| Crystal | Symmetry | Theory | max. long-lived d moment (PM state) [μ_B] | Maximum short-time (τ = 0) d-shell moment [μ_B] |
|---|---|---|---|---|
| Fe1 Ir1 Rh1 W1 | I-4m2 | PBEsol+DMFT | 1.951 | 2.437 |